Simulation summary

With RPBE, we obtain for diffusion of the interstitial Cu along the Σ13 (31-40) twin boundary in WC-type TaN (remark: not checked against measurements) a segregation energy from the same defect in bulk TaN (negative if bound) of -5.42 eV.